DFT results

crystal; symmetry; case; functional; remark; energy of substitution [eV]
A15 V3Ge; Pm-3n; Sn substituting for V, 1 in 24; hybrid DFT (HSE06); -; 0.98
Ga2In2SeTe3; P3m1; cadmium on the indium site (site 1 of 2), 1 in every 8 substituted; vdW-DF-C09; doubtful: it includes the strain energy of another functional's geometry; 0.57
InLa2Rh2; P4/mbm; yttrium on the lanthanum site, 1 in every 12 substituted; MACE-MPA-0 (machine-learned potential); -; 0.02
Cu4Zn8Sn; C2/m; Al substituting for Zn (14-fold site), 1 in 16; PET-MAD-S 1.6 (machine-learned potential); -; -0.01
AlCTi2 MAX phase; P6_3/mmc; magnesium on the titanium site, 1 in every 16 substituted; PET-OMAD-S (machine-learned potential); -; 2.36
S4V5; I4/m; lithium on the vanadium site (7-fold site), 1 in every 15 substituted; r2SCAN+SOC; doubtful: it includes the strain energy of another functional's geometry; -0.12
AlNi5; Cmmm; tin on the aluminum site, 1 in every 6 substituted; DFT-PBEsol; -; 1.22
C5HfNbTi3; R3m; tungsten on the titanium site (site 3 of 3), 1 in every 12 substituted; PET-OMat-S (machine-learned potential); -; 1.34
Cu3Au-type Pt3V; -; aluminum on the platinum site, 1 in every 24 substituted; r2SCAN+D3(BJ)-ATM; doubtful: it includes the strain energy of another functional's geometry; -1.29
Ti3NiS6; P-31c; Co substituting for Ni, 1 in 4; SevenNet-l3i5 (machine-learned potential); -; 0.04
CdCu2S2Se2Sn; Fmm2; tellurium on the selenium site, 1 in every 8 substituted; r2SCAN+D3(BJ); -; 0.60
Sc5Si3; P63/mcm; In substituting for Si, 1 in 12; rMS-RPBEl; doubtful: it includes the strain energy of another functional's geometry; 1.17
rock-salt BaO; Fm-3m; As substituting for O, 1 in 16; DFT-PBEsol; -; 5.75
CRhTi2; R-3m; sulfur on the carbon site, 1 in every 7 substituted; PET-OMat-S (machine-learned potential); -; 0.15
Ga5RuY; P4/mmm; iron on the ruthenium site, 1 in every 4 substituted; r2SCAN-L; doubtful: it includes the strain energy of another functional's geometry; 0.77
TaV2 Laves phase; Fd-3m; cadmium on the tantalum site, 1 in every 8 substituted; DFT (LDA); -; 1.45